Calculated properties

ZnCdMg<sub>6</sub>Se<sub>8</sub> [Cmmm, orthorhombic] (biaxial ε<sub>∥</sub> = -0.5%, (100) plane) was studied in DFT (LDA) (remark: doubtful: the gap is so narrow that the bands may be inverted), where its directionally averaged hole effective mass (harmonic mean) equals 0.409 m₀.
rutile tin(IV) oxide (uniaxial strain ε = -1% along [001]) was studied in SevenNet-l3i5+D3(BJ) (machine-learned potential), where its lowest ω<sub>opt</sub>(Γ) (< 0 if imaginary) equals 96.67 1/cm.
NbPBr [P3m1] (on the lattice of NbAsBr) was studied in PBE+D3(BJ), where its average distance from each atom to its closest neighbor equals 2.554 Å and its mean P-site bond distance (CN = 3) equals 2.463 Å.
MoWN<sub>2</sub> [P-3m1, trigonal] was studied in PET-OMAD-S (machine-learned potential) (remark: doubtful: the cells may differ in a second way, such as a distortion that only some of them made, so their differences needn't come from the stated change), where its relative energy vs. Cm ordering equals 11.33 meV per atom.
InCr<sub>3</sub>N [Pm-3m, cubic] was studied in MACE-MPA-0 (machine-learned potential), where its longitudinal wave speed c<sub>L</sub> in a polycrystal equals 5.206 km s⁻¹, its polycrystalline transverse sound velocity equals 2.933 km s⁻¹ and its θ<sub>D</sub> from the mean sound velocity equals 422.8 K.
In<sub>7</sub>Au<sub>4</sub>Sb [Amm2, orthorhombic] (at 3 GPa) was studied in LAK, where its cell volume per atom equals 24.7 Å3/atom.
Within DFT (PBE), SnGe [P2, monoclinic] (remark: doubtful: it includes the strain energy of another functional's geometry) is found to have a formation enthalpy of 0.17 eV per atom.
Within DFT (PBEsol), L11 NiCu is found to have a density of states within about 0.2 eV of the Fermi energy of 0.863 states/eV per atom and a mean Fermi speed of 3.462 10⁵ m/s.